DFT results

The (010) facet of ordered Mg0.75Zn0.25O [C2/m] (4.5 Å thick) was studied in PBEsol+D3(BJ) (remark: doubtful: it includes the strain energy of another functional's geometry), where its surface formation energy equals 2.95 J m⁻². Within PBE, the (010) facet of ordered Ta0.5Nb0.5Al3 [C2/m] (5.8 Å thick) is found to have a surface formation energy of 2.00 J m⁻². The (100) facet of Rb2SiBrI5 [I4mm] (11.8 Å thick) was studied in r2SCAN, where its surface formation energy equals 0.10 J m⁻². Within r2SCAN, the (010) surface of GaAl3S6 [Cm] (3.6 Å film) (remark: doubtful: it includes the strain energy of another functional's geometry) is found to have a surface formation energy of 0.44 J m⁻². Within LDA, the (11-20) facet of SbTiO3 [R3m] (5.6 Å thick) (remark: doubtful: it includes the strain energy of another functional's geometry) is found to have a surface formation energy of 0.39 J m⁻². Within SevenNet-0 (machine-learned potential), the (10-10) facet of PbCa2F6 [P-3m1] (3.5 Å thick) is found to have a surface formation energy of 0.42 J m⁻². Within PET-OMat-S (machine-learned potential), the (101) facet of NiRuSi4 [P4/mmm] (9.5 Å thick) is found to have a surface formation energy of 1.14 J m⁻². Within PBEsol, the (010) surface of TaW [Cmmm] (13.9 Å film) (remark: doubtful: it includes the strain energy of another functional's geometry) is found to have a surface formation energy of 3.01 J m⁻². Within WC, the (001) facet of B20 nickel monosilicide (11.2 Å thick) (remark: doubtful: it includes the strain energy of another functional's geometry) is found to have a surface formation energy of 1.17 J m⁻². Within PET-OMAD-S (machine-learned potential), the (001) surface of W2Mo [Fmmm] (6.7 Å film) is found to have a surface formation energy of 3.52 J m⁻². Within r2SCAN+SOC, the (10-10) surface of LiPt2Sn [P63/mmc] (7.8 Å film) (remark: doubtful: it includes the strain energy of another functional's geometry) is found to have a surface formation energy of 1.25 J m⁻². Within PET-MAD-S 1.6 (machine-learned potential), the (11-20) surface of Si2CGe [R3m] (6.8 Å film) is found to have a surface formation energy of 0.71 J m⁻². The (101) facet of ThCr2Si2-type Ru2BaAs2 (7.8 Å thick) was studied in r2SCAN (remark: doubtful: it includes the strain energy of another functional's geometry), where its surface formation energy equals 1.34 J m⁻². Within PBE+D4, the (11-20) facet of ordered InP0.5Sb0.5 [R-3m] (4.0 Å thick) (remark: doubtful: it includes the strain energy of another functional's geometry) is found to have a surface formation energy of 0.62 J m⁻². The (100) facet of strontium hydride bromide [P4/nmm] (12.5 Å thick) was studied in PBE (remark: doubtful: it includes the strain energy of another functional's geometry), where its surface formation energy equals 0.42 J m⁻². The (111) surface of delta-TiH2 [Fm-3m] (5.1 Å film) was studied in r2SCAN (remark: doubtful: it includes the strain energy of another functional's geometry), where its surface formation energy equals 1.35 J m⁻². The (111) facet of Tl3Th [Pm-3m] (5.5 Å thick) was studied in SevenNet-l3i5 (machine-learned potential), where its surface formation energy equals 0.41 J m⁻². The (110) facet of B1 lutetium monoselenide (15.9 Å thick) was studied in PBE, where its surface formation energy equals 0.83 J m⁻². Within PBE, the (110) surface of B2 ScAg [Pm-3m] (9.7 Å film) is found to have a surface formation energy of 1.11 J m⁻². The (11-20) surface of wurtzite GaSb [P63mc] (8.6 Å film) was studied in PBEsol, where its surface formation energy equals 0.49 J m⁻². Within LDA, the (11-20) facet of YTlS2 [R-3m] (5.9 Å thick) (remark: doubtful: it includes the strain energy of another functional's geometry) is found to have a surface formation energy of 0.92 J m⁻². The (100) facet of ordered In0.6Al0.4As [Imm2] (6.3 Å thick) was studied in PBEsol, where its surface formation energy equals 0.68 J m⁻². Within LDA, the (010) surface of monoclinic Cu2GeS3 [Cc] (5.6 Å film) (remark: doubtful: it includes the strain energy of another functional's geometry) is found to have a surface formation energy of 0.61 J m⁻². Within WC, the (0001) facet of Ti3N2 [R-3c] (7.2 Å thick) (remark: doubtful: it includes the strain energy of another functional's geometry) is found to have a surface formation energy of 3.22 J m⁻².